Simulation summary

| compound | system | functional | remark | log10(k<sub>f</sub>/s⁻¹) at 200 °C | log10(k<sub>f</sub>/s⁻¹) at 300 °C | log10(k<sub>f</sub>/s⁻¹) at 400 °C |
|---|---|---|---|---|---|---|
| decomposition of *CH<sub>3</sub>OH to *CH<sub>3</sub> and *OH on CH<sub>2</sub>CHCH<sub>2</sub>-modified Rh(111) (CH<sub>2</sub>CHCH<sub>2</sub> coverage 3.0 nm⁻²) | 1.01 nm² cell | harmonic transition-state theory on RPBE//rev-vdW-DF2 | a lower path, on which other bonds change too, may exist; the reactant is unbound in this method, so this means little | -12.7 | -8.5 | -5.5 |